Calculated properties

Formula  System  Theory  Remark  ΔE_B(Ti 2p3/2) relative to the substrate line [eV]
clean anatase TiO2(101)  surface Ti atom (bonded to 5 O, and to N of the adsorbate; 0.6 Å below the adsorbate-free surface's top heavy atom; one of 3 alike) beside the adsorbed product of the step Ta(NMe2)5 → Ta(NMe2)4* + NMe2*, coverage 0.86 per nm²  HSE06 ΔSCF on r2SCAN+rVV10 geometries  its lab check passed, but had no case like this; the product may have lower forms; less sure, as electrons probably drifted into a level that the hole pulls down; less sure for a transition metal in a compound  -0.33